BiSbS2I2 (Pmn21) | PBE+D4 | calculated bandgap 1.56 eV